Computed values

nickel monosilicide (Pnma), jump of one matrix nickel atom into an adjacent vacant nickel site, jump vector (-0.02, -0.5, -0.38) in fractional coordinates, jump length 2.69 Å | RPBE + a wind-force scattering model (remark: the same calculation in r2SCAN missed its lab check; its sign is often wrong in transition metals) | electron-wind coefficient K = Z*_wind ρ for current along the jump (negative for a push along the electron flow): -187 micro-ohm cm
N,N-dimethylsilylamine adsorbed on clean Ta(110), coverage 0.81 per nm², reacted: split into SiC2H6N (on Ta) and 3 × H (on Ta), 2 Si-H and 1 C-H bonds opened | vdW-DF2 (remark: the same calculation in r2SCAN+rVV10 missed its lab check; other products may be lower) | E_ads for reactive adsorption from the gas phase (negative if exothermic): -3.00 eV